Simulation summary

Fe$_{3}$PdPt [I4mm, No. 107]
functional: EAM (force field)
lowest ω$_{opt}$(Γ) (< 0 if imaginary): 107.7 cm-1

Fe5CoRh2 [P42/mmc]
functional: HSE
remark: doubtful: it includes the strain energy of another functional's geometry
formation energy from the elements: -0.40 eV per atom

Ni$_{3}$Pd$_{3}$GeSi$_{5}$ [P4mm, No. 99], -3.6% [110] uniaxial strain
functional: HSE
density of states within about 0.4 eV of the Fermi energy: 0.232 states/eV per atom
elastic strain energy: 14.05 meV per atom
tension-positive uniaxial stress: -9.415 GPa

ordered Li$_{2}$Si$_{0.5}$Ge$_{0.5}$S$_{3}$ [Cm, No. 8], (001)-plane biaxial strain: +3%, cell clamped out of plane
functional: RS-DDH
computed smallest valence-to-conduction band gap at the same k-point: 2.939 eV